| Formula | Space group | Case | Method | Result |
|---|---|---|---|---|
| C₇Ta₅V₂ | #166 | - | MACE-MPA-0 (machine-learned potential) | C44 225.6 GPa; Poisson's ratio from the Hill-averaged bulk and shear moduli 0.253 |
| Fr2Te3 | Cmc21 | (110) surface, 13.9 Å film | HSE | computed band gap 1.58 eV |
| MoNb₄(100) | #87 | d_slab = 10.9 Å | GGA-PBEsol | surface formation energy 2.86 J m⁻² |
| Bi₂ILaO₄ | #123 | tin dopant on a bismuth site, on 1 of 8 sublattice sites | LDA | computed energy gap between occupied and unoccupied states 0.000 eV |
| AsCuSe₂ | - | (100)-oriented slab, thickness: approx. 8 Å, indexing: ordered cell, substitution: Bi for outermost As | HISS | electron affinity 3.93 eV |
| FeNa₄O₃ | #9 | neutral missing oxygen atom (site 1 of 3), periodic cell with 32 atoms | GGA-PBEsol | largest displacement of a host atom 0.436 angstrom |
| Al₃As₇Ga₂In₂ | #8 | antimony dopant on an arsenic site (site 3 of 4), on 1 of 14 sublattice sites | HSE | computed width of the largest electronic gap close to E_F 1.258 eV; computed energy gap between occupied and unoccupied states 1.258 eV |
| CaGaZn₃ | #42 | - | r²SCAN | lattice parameter a 5.943 angstrom; b-axis lattice constant 5.962 angstrom; unit-cell edge length c 10.56 angstrom; mass per unit volume 5.431 g/cm^3; average distance from each atom to its closest neighbor 2.642 angstrom; average distance between Ga and its 5 nearest neighbours 2.519 angstrom |